Calculated properties

| Formula | Symmetry | Functional | Result |
|---|---|---|---|
| ReMoNa2O6 | P2_1/c, No. 14 | DFT-r2SCAN | Curie–Weiss temperature -459 K |
| SnGaNi6 | P4/mmm, No. 123 | DFT-r2SCAN | cell volume per atom 11.8 Å³/atom |
| BaSb2S4 | Cmcm | r²SCAN with spin–orbit coupling | SOC-induced valence-band spin splitting 0.00 meV; spin-splitting parameter α of the valence band 0.00 eV Å; spin-orbit-induced spin splitting in the conduction band 0.00 meV; k-linear conduction-band spin-splitting coefficient 0.00 eV Å |
| Cu17Mg7O24 | Pmm2 | DFT-r2SCAN | spontaneous magnetization 0.024 T |
| Au5MgTe | P4/mmm, No. 123 | DFT-r2SCAN | R(450 nm) 57 %; R(550 nm) 61 %; R(633 nm) 64 %; R(650 nm) 66 % |
| RhF4 | P21/c | DFT-HSE06 | calculated band gap 1.80 eV |
| Li4MnFe3B4O12 | P1, No. 1 | r²SCAN+U | avg. Bader vol. (Li) 3.0 Å³; avg. Bader vol. (Mn) 10.8 Å³; avg. Bader vol. (Fe) 10.6 Å³; avg. Bader vol. (B) 1.5 Å³; avg. Bader vol. (O) 14.6 Å³ |
| Ca2CoPt3Ge4 | P-4m2 | DFT-r2SCAN | elastic stiffness constant C11 157 GPa; elastic stiffness constant C12 70.3 GPa; elastic stiffness constant C13 103 GPa; elastic stiffness constant C33 170 GPa; elastic stiffness constant C44 42.7 GPa; elastic stiffness constant C66 29.4 GPa |